Au2GeSe3 in Cc, No. 9 was studied in DFT-PBEsol, where its average electron effective mass equals 0.30 m_e. Bi2TlO4F in C2/m, No. 12 was studied in DFT (LDA), where its average electron effective mass equals 0.52 m_e. Al2GaB2P5 in Cm, No. 8 was studied in DFT-PBEsol (remark: doubtful: the gap is so narrow that the bands may be inverted), where its average electron effective mass equals 0.32 m_e. BeHg3Te3S in R3m, No. 160 was studied in r2SCAN+SOC, where its average electron effective mass equals 0.07 m_e. BeZnCd4Se6 in Cm, No. 8 was studied in DFT-HSE06, where its average electron effective mass equals 0.14 m_e. AgAlP2Se5S in P1, No. 1 was studied in BEEF-vdW, where its average electron effective mass equals 0.25 m_e. Within MS1, Zn2HfO4 in Pbam is found to have an average electron effective mass of 0.31 m_e. Within DFT-PBEsol, InGaSe2 in Pmn21 is found to have an average electron effective mass of 0.16 m_e. Ba3La3YO9 in R3, No. 146 was studied in DFT-PBEsol, where its average electron effective mass equals 0.53 m_e. RbK3Na2As2 in P3m1, No. 156 was studied in vdW-DF-cx (remark: doubtful: the gap is so narrow that the bands may be inverted), where its average electron effective mass equals 0.10 m_e. Within DFT (LDA), perovskite YGaO3 is found to have an average electron effective mass of 0.47 m_e. Within DFT (LDA), RbCsS in F-43m is found to have an average electron effective mass of 0.34 m_e.